Calculated properties

According to r²SCAN+rVV10, cubic Cs2LaCuCl6 (space group Fm-3m) has a Cs 5p PDOS per atom integrated over occupied states of 6.0, a mean energy of the filled cesium 5p states measured from the valence band edge of -8.70 eV, a La 5d PDOS per atom integrated over occupied states of 1.7, a La 4f PDOS per atom integrated over occupied states of 0.2, a mean energy of the filled lanthanum 4f states measured from the valence band edge of -3.25 eV and a Cu 3d PDOS per atom integrated over occupied states of 9.9.
According to r²SCAN+rVV10, triclinic C8H28Cu2N12O6S6 (space group P-1) has an energy above the convex hull of 53 meV/atom, a cohesive energy of 4.13 eV/atom and a theoretical density of 1.88 g/cm³.
According to r²SCAN+rVV10, tetragonal SrAg2Sb2 (space group I4/mmm) has a reflectance at a wavelength of 450 nm of 47 %, a reflectance at a wavelength of 550 nm of 42 %, a reflectance at a wavelength of 633 nm of 40 % and a reflectance at a wavelength of 650 nm of 40 %.
At the r²SCAN+rVV10 level, Zn2InSb2 (space group I4/mmm) shows an optical dielectric constant (real part, 633 nm) of 6.7 and an imaginary part of the dielectric function at 633 nm of 20.